1. 4H-silicon carbide, substitutional Nb impurity at the C site (Nb_C), 4H, C(k) site, q = +2, 1 unpaired electron, off-center Nb, phonon-carrier scattering neglected, defect concentration 1×10²⁰ cm⁻³, T = 300 K, RTA: PBEsol (partly with r²SCAN force constants) + T-matrix and Boltzmann transport (remark: the same calculation in r2SCAN missed its lab check on dopants that give free carriers; the defect's scattering is probably a little low; leaves out scattering by the defect's spin or reorientation; from a small supercell, whose images affect the defect strongly) phonon frequency (below which 50% of the heat is carried) 2.0 THz, phonon mean free path (below which 50% of the heat is carried) 2100 nm
2. ion-pair production in the gas phase (e + VOBr₃ → VOBr₂⁺ + Br⁻ + e): ωB97M-V//ωB97X-D3(BJ) (remark: not checked against measurements) thermochemical threshold energy at 0 K 8.93 eV
3. Ni2Si (Pnma), (001) surface, outer planes as cut: Ni/Si/Ni/Ni at depths of 0.0/0.4/1.0/1.7 Å, axes: 5.0 × 3.7 × 7.0 Å: optB88-vdW//rev-vdW-DF2 (remark: not checked against measurements) work function 4.73 eV [experimental value: Ni2Si (Pnma): work function 4.9 eV]
4. solid Ni(C5H5)2, molecular crystal, space group P21/c, 2 formula units per primitive cell, an ordered model of a disordered crystal: rev-vdW-DF2 (remark: this method missed its lab check on differences between like compounds; this functional's sublimation energies depend on the pseudopotentials) static sublimation energy (no vibrations) 83.8 kJ/mol, sublimation enthalpy at 298 K 77.6 kJ/mol, energy to separate the crystal into unrelaxed molecules 84.7 kJ/mol, energy change of a free molecule on relaxing from its shape in the crystal -0.9 kJ/mol
5. Pca2₁ ZrO₂ with 6.25% Ga on cation sites, compensated by vacancies on 1.56% of O sites, relaxed lattice parameters and positions (zero stress), one Zr₃₀Ga₂O₆₃ SQS, no configurational averaging: r²SCAN+rVV10 volume per cation site 33.73 Å³, mean polar displacement of the anions from their fluorite sites 0.237 Å
6. surface reaction Al(N(CH₃)₂)3F(ads) → Al(N(CH₃)₂)2F(ads) + N(CH₃)₂(ads) on aluminum-terminated Al₃Ti(110): harmonic transition-state theory on optB88-vdW//rev-vdW-DF2 (remark: the same calculation in rev-vdW-DF2 missed its lab check on barriers) log10 of the forward rate constant in s⁻¹ (200 °C) 8.4, log10 of the forward rate constant in s⁻¹ (300 °C) 9.2, log10 of the forward rate constant in s⁻¹ (400 °C) 9.8, log10 of the backward rate constant in s⁻¹ (300 °C, per site at unit coverages) 1.5
7. initially bare InP(110), after adsorbing 1.4 H per nm², 1.47 nm² cell: RPBE//r²SCAN+rVV10 (remark: r2SCAN+rVV10 missed its lab check on level shifts) shift of the vacuum level from the unmodified surface (against the potential deep in the slab) -0.27 eV
8. pristine TiN(100), ordered monolayer of the phosphonic acid C6H7O3P (R-PO(OH)2 → RPO3H* + ½ H2, R = phenyl): rev-vdW-DF2 (remark: this kind of calculation missed its lab check) packing density with the lowest energy per molecule (out of 3.2, 3.74 and 4.48) 3.74 molecules/nm²
9. Ni(dmap) adsorbed on Si-terminated NiSi2(111), dmap: 1-dimethylamino-2-propoxide: optB88-vdW//rev-vdW-DF2 (remark: the same calculation in rev-vdW-DF2 missed its lab check) formation energy (against Ni(s), CH4(g), H2O(g), NH3(g) and H2(g)) 2.05 eV
10. P42/nmc tetragonal ZrO₂, Yb on 12.5% of cation sites, compensating O vacancies on 3.12% of O sites, relaxed lattice parameters and positions (zero stress), one Zr₂₈Yb₄O₆₂ SQS, no configurational averaging: HSE06 on r²SCAN+rVV10 geometries (remark: the same calculation in r2SCAN+rVV10 missed its lab check) energy relative to the polar Pca21 phase -30.0 meV per formula unit
11. hydroxyl-terminated α-Al₂O₃(0001), 15.3 bridging OH per nm², reaction O-H* + Ru(EtCp)2 → O-Ru(EtCp)* + EtCpH (first ligand exchange), in-plane supercell area 1.37 nm²: HSE06-D3(BJ)//r²SCAN+rVV10 (remark: not checked against measurements) adsorption energy before reaction (negative if bound) -1.17 eV, reaction energy (from the separated reactants to the separated products) 1.34 eV, reaction energy (from the separated reactants to the separated products, at the best site found) 1.27 eV, reaction energy (from the separated reactants to the adsorbed products, before desorption) 2.16 eV
12. monoclinic HfO2(001) on amorphous SiO2, O atom (bonded to 1 Si at 1.66 Å and 2 Hf at 2.18 to 2.26 Å; 2.1 Å from the defect's centre; 0.1 Å into the amorphous SiO2 from the interface) at an O vacancy (charge +2; 0.5 Å into the monoclinic HfO2 from the interface) in a stack: HSE06 ΔSCF (remark: atoms' shifts narrowly missed their lab check; one small model of the interface; atoms move off their sites) core-level O 1s binding-energy shift (relative to the same atom without the defect) 1.00 eV